Simulation summary

According to RPBE//rev-vdW-DF2, the reaction SiF2I2* → SiF2I* + I* on Si-terminated Mo5Si3(110) (remark: not checked against measurements) has a reaction energy (each species adsorbed separately) of -1.63 eV. At the r²SCAN+rVV10 level, the ligand transfer F* + SiHCl(CH3)2 → Cl* + SiHF(CH3)2, which hands Cl to the added Zn atom (originally bonded to 5 F) on ZnF2(110) with one added ZnF2 unit (1.65 nm² cell) (remark: not checked against measurements; the product has a lower form) shows a reaction energy (from the separated reactants to the separated products) of -0.36 eV and a desorption energy of the gaseous product of 1.14 eV. At the optB88-vdW//rev-vdW-DF2 level, the Ni(PF$_3$)$_2$* → Ni(PF$_3$)* + PF$_3$* step on the Ni/Si-terminated NiSi(010) slab (bulk axes ordered b < a < c) (remark: this method puts whole depositions too far uphill) shows a reaction energy (each species adsorbed separately) of -0.54 eV. According to r²SCAN+rVV10//rev-vdW-DF2, Ir(CH$_2$CH)(C$_2$H$_4$)(acac)* → Ir(CH$_2$CH)(C$_2$H$_4$)* + acac* on Ir(100) (acac: acetylacetonate) (remark: this method puts whole depositions too far uphill) has a reaction energy (each species adsorbed separately) of -0.35 eV. At the RPBE//rev-vdW-DF2 level, surface decomposition of Co(PF$_3$)* to Co* + PF$_3$* on the mixed Co/Si termination of CoSi$_2$(110) (remark: this method puts whole depositions too far uphill) shows a reaction energy (each species adsorbed separately) of -0.26 eV. According to r²SCAN+rVV10//rev-vdW-DF2, SiH$_2$I$_2$(ads) → SiH$_2$I(ads) + I(ads) on acac-precovered (2.6 nm⁻²) Co/Si-terminated CoSi(100) (1.56 nm² cell, acac: acetylacetonate) (remark: not checked against measurements; it may split as it lands; the layer rearranges into a higher form than its reference, and a lower one may exist; the slab's lower magnetic state isn't used) has a reaction energy (each species adsorbed separately) of 0.00 eV. At the optB88-vdW//rev-vdW-DF2 level, the surface reaction Al(CH$_3$)I* → AlI* + CH$_3$* on θ-phase CuAl$_2$(101) (Al/Cu termination) (remark: this method puts whole depositions too far uphill) shows a reaction energy (each species adsorbed separately) of 0.21 eV. According to RPBE//rev-vdW-DF2, Si$_3$H$_8$* splitting into SiH$_3$SiH$_2$* and SiH$_3$* on the (112) facet of tetragonal MoSi$_2$, Si-terminated, with 14.5 F per nm² preadsorbed (surface cell area 1.24 nm²) (remark: not checked against measurements; the surface itself rearranges; the layer rearranges into a lower form than its reference; the layer rearranges into a higher form than its reference, and a lower one may exist; an adsorbed state may be short-lived; the layer has a lower arrangement that the search missed; may include a further rebuilding of the surface) has a reaction energy (each species adsorbed separately) of 1.55 eV. According to rev-vdW-DF2, the reaction SiHCl$_3$* → SiHCl$_2$* + Cl* on Si-terminated Mo$_3$Si(110) precovered with 3.7 N(CH$_3$)$_2$ per nm² (surface cell area 1.35 nm²) (remark: not checked against measurements; the layer rearranges into a higher form than its reference, and a lower one may exist; the search may have missed a lower arrangement of the layer) has a reaction energy (each species adsorbed separately) of -0.91 eV. At the rev-vdW-DF2//r²SCAN+rVV10 level, the reaction O-Al(iBu)2* + NH3 → O-Al(iBu)(NH2)* + isobutane (co-reactant's ligand exchange; following O-H* + Al(iBu)3 → O-Al(iBu)2* + isobutane; the grafted Al is bonded to one O and one OH of the surface) on hydroxylated α-cristobalite SiO$_2$(101) (single silanols, 4.9 OH/nm²) (1.63 nm² supercell) (remark: not checked against measurements) shows a reaction energy (from the separated reactants to the separated products) of -0.47 eV, a reaction energy (from the separated reactants to the separated products, at the best site found) of -1.20 eV, a reaction energy (from the separated reactants to the adsorbed products, before desorption) of -0.69 eV and a desorption energy of the gaseous product of 0.22 eV. According to r²SCAN+rVV10, the reaction Mg-O + HCl → Mg-Cl + H-O of one molecule with one Mg-O bond in vitreous MgSiO$_3$ (one 3.71 Å bond, chosen for its low-lying saddle point, between the attacked Mg (bonded to 5 O) and the leaving O (bonded to 2 Si and 1 Mg, at 66°, 116° and 143° to the bond)) (remark: this method missed its lab check on reaction energies; a learned potential made the glass; other bonds change too; the search is unsure in glasses with a metal; the molecule falls apart with no barrier; the attacked bond doesn't fully break; counted from a lower form of the glass) has a reaction energy (from the free gas and the empty glass, negative if favourable) of -0.85 eV. According to optB88-vdW//rev-vdW-DF2, the TiSi$_2$(131) surface step HCO(ad) → CH(ad) + O(ad) (Strukturbericht C54, Si/Ti-terminated, cell edges a < b < c) (remark: not checked against measurements) has a reaction energy (each species adsorbed separately) of -1.64 eV. At the r²SCAN+rVV10//rev-vdW-DF2 level, the surface reaction Mo(NH$_2$)(PF$_3$)$_4$(ads) → Mo(NH$_2$)(PF$_3$)$_3$(ads) + PF$_3$(ads) on Mo/N-terminated β-Mo$_2$N(001) (remark: this method puts whole depositions too far uphill) shows a reaction energy (each species adsorbed separately) of -0.63 eV. According to rev-vdW-DF2 on r²SCAN+rVV10 geometries, the reaction Nb-O + H2 → Nb-H + H-O of one molecule with one Nb-O bond in vitreous Nb$_2$O$_5$ (one typical bond, r = 1.89 Å, θ(Nb–O–Nb) = 139°, nearest neighbors of attacked Nb: 7 O, of leaving O: 2 Nb) (remark: the same calculation in r2SCAN+rVV10 missed its lab check on reaction energies; a learned potential made the glass; other bonds change too; the search is unsure in glasses with a metal; reducing the cations instead may be far more favourable; the attacked bond doesn't fully break) has a reaction energy (from the free gas and the empty glass, negative if favourable) of 1.33 eV. At the rev-vdW-DF2 on r²SCAN+rVV10 geometries level, the reaction Si-O + H2S → Si-SH + H-O of one molecule with one Si-O bond in vitreous HfSiO$_4$ (average of 3 typical bonds) (remark: the same calculation in r2SCAN+rVV10 missed its lab check on reaction energies; a learned potential made the glass; the search is unsure in glasses with a metal) shows a reaction energy (from the free gas and the empty glass, negative if favourable) of 1.35 eV. At the PBE0-D3(BJ) on r²SCAN+rVV10 geometries level, the reaction Si-O + HBr → Si-Br + H-O of one molecule with one Si-O bond in vitreous Hf$_2$Si$_2$O$_5$N$_2$ (at one 1.6 Å bond picked for a low transition state and for a low product, with the attacked Si bonded to 3 O and 1 N, and the leaving O to 1 Si and 1 Hf at an angle of 137° to the bond) (remark: the same calculation in r2SCAN+rVV10 missed its lab check on reaction energies; a learned potential made the glass; other bonds change too; the search is unsure in glasses with a metal; the attacked bond doesn't fully break) shows a reaction energy (from the free gas and the empty glass, negative if favourable) of -0.13 eV. According to optB88-vdW//rev-vdW-DF2, the reaction SiN(C(CH3)(NCH3))(CH3)* → Me-amd* + Si* on Co(0001) (Me-amd: N,N'-dimethylacetamidinate) (remark: not checked against measurements) has a reaction energy (each species adsorbed separately) of 0.01 eV. According to r²SCAN+rVV10//rev-vdW-DF2, the reaction Al(acac)Cl* → Al(acac)* + Cl* on Al/Cu-terminated η2-CuAl(001) (axes b < c < a) (acac: acetylacetonate) (remark: this method puts whole depositions too far uphill) has a reaction energy (each species adsorbed separately) of 0.77 eV. According to rev-vdW-DF2, the reaction CH3OH* → CH3* + OH* on Ru(0001) precovered with 5.9 C2H5 per nm² (1.02 nm² cell) (remark: not checked against measurements) has a reaction energy (each species adsorbed separately) of -0.11 eV. According to rev-vdW-DF2, the reaction AlH2(EtCp)* → AlH2* + (EtCp)* on Al-terminated NiAl(100) (remark: this method puts whole depositions too far uphill; an adsorbate's ring lies on the surface, and has nearly left its metal) has a reaction energy (each species adsorbed separately) of -0.55 eV. At the RPBE//r²SCAN+rVV10 level, the reaction O-H* + GaCl3 → O-GaCl2* + HCl (first ligand exchange) on amorphous InGaZnO$_4$ surface with 6.9 OH groups per square nanometer (1.16 nm² supercell) (remark: not checked against measurements; one patch of a glass that a learned potential made) shows a reaction energy (from the separated reactants to the separated products) of -0.17 eV, a reaction energy (from the separated reactants to the separated products, at the best site found) of -0.31 eV, a reaction energy (from the separated reactants to the adsorbed products, before desorption) of -0.03 eV and a desorption energy of the gaseous product of -0.14 eV. According to r²SCAN+rVV10//rev-vdW-DF2, HCOOH* → HCO* + OH* over Mo(321) precovered with acetylacetonate at 1.8 nm⁻² (1.67 nm² cell, acac: acetylacetonate) (remark: not checked against measurements; the layer has a lower arrangement that the search missed) has a reaction energy (each species adsorbed separately) of -1.98 eV. At the r²SCAN+rVV10 level, the reaction Si-Si + H2 → Si-H + H-Si of one molecule with one Si-Si bond in glassy SiO_x at x = 1.75 (Si$_{40}$O$_{70}$ structural model) (at one 2.33 Å bond picked for a low transition state and as typical, with the attacked Si bonded to 3 O and 1 Si, and the leaving Si to 2 O and 2 Si at angles of 103°, 113° and 114° to the bond) (remark: this method missed its lab check on reaction energies; the glass is a bond-switching model) shows a reaction energy (from the free gas and the empty glass, negative if favourable) of 0.46 eV. At the r²SCAN+rVV10//rev-vdW-DF2 level, the reaction Hf(CH3O)(MeCp)(CH3)* → Hf(CH3O)(MeCp)* + CH3* on Hf/N-terminated HfN(100) (remark: this method puts whole depositions too far uphill) shows a reaction energy (each species adsorbed separately) of 0.13 eV. At the r²SCAN on r²SCAN+rVV10 geometries level, the reaction Y-O + HBr → Y-Br + H-O of one molecule with one Y-O bond in vitreous Y$_2$O$_3$ (one typical site: 2.2 Å bond, attacked Y with 6 O neighbors, leaving O with 4 Y neighbors, angles to the bond 104°, 106° and 134°) (remark: the same calculation in r2SCAN+rVV10 missed its lab check on reaction energies; a learned potential made the glass; other bonds change too; the search is unsure in glasses with a metal; the molecule falls apart with no barrier; the attacked bond doesn't fully break) shows a reaction energy (from the free gas and the empty glass, negative if favourable) of 0.45 eV. At the optB88-vdW//rev-vdW-DF2 level, SiHCl$_2$* → SiCl$_2$* + H* on Si-terminated HfSi(210) (b < c < a) (remark: not checked against measurements) shows a reaction energy (each species adsorbed separately) of 0.26 eV. According to rev-vdW-DF2, OH(ad) → H(ad) + O(ad) on the Si-terminated tetragonal WSi$_2$(112) slab pre-dosed with 14.5 O per nm² (surface cell area 1.24 nm²) (remark: not checked against measurements; the surface itself rearranges; the layer rearranges into a higher form than its reference, and a lower one may exist; the layer rearranges into a lower form than its reference; the layer has a lower arrangement that the search missed; may include a further rebuilding of the surface) has a reaction energy (each species adsorbed separately) of 0.00 eV. According to HSE06-D3(BJ)//r²SCAN+rVV10, the reaction O-H* + Zr(NMe2)4 → O-Zr(NMe2)3* + HNMe2 (first ligand exchange) on dimerized silicon (100)-(2×1) whose dimers each carry one hydrogen atom and one OH group, the latter always on the same side of the row (1.18 nm² supercell) (remark: not checked against measurements; other bonds change too) has a reaction energy (from the separated reactants to the separated products) of -1.75 eV, a reaction energy (from the separated reactants to the adsorbed products, before desorption) of -2.92 eV and a desorption energy of the gaseous product of 1.17 eV. At the r²SCAN+rVV10//rev-vdW-DF2 level, decomposition of adsorbed CNH$_2$ to adsorbed NH$_2$ and adsorbed atomic carbon on Al-terminated Ni$_2$Al$_3$(10$\bar{1}$1) (remark: not checked against measurements) shows a reaction energy (each species adsorbed separately) of -1.71 eV. According to optB88-vdW//rev-vdW-DF2, the reaction SiH2I2* → SiH2I* + I* on Si-terminated MnP-type RhSi(011) (axes b < a < c) precovered with 4.4 CH2CHCH2 per nm² (1.58 nm² cell) (remark: not checked against measurements; the layer rearranges into a higher form than its reference, and a lower one may exist) has a reaction energy (each species adsorbed separately) of -0.08 eV. At the r²SCAN+rVV10//rev-vdW-DF2 level, the splitting of surface-bound AlH$_2$(Me-amd) into AlH$_2$ and Me-amd adsorbates on the (111) face of copper (Me-amd: N,N'-dimethylacetamidinate) (remark: this method puts whole depositions too far uphill) shows a reaction energy (each species adsorbed separately) of 0.59 eV. According to r²SCAN+rVV10, the reaction Hf-O + H2 → Hf-H + H-O of one molecule with one Hf-O bond in vitreous HfAl$_2$O$_5$ (average of 3 typical bonds) (remark: this method missed its lab check on reaction energies; a learned potential made the glass; the search is unsure in glasses with a metal; at some sites the attacked bond doesn't fully break) has a reaction energy (from the free gas and the empty glass, negative if favourable) of 1.93 eV.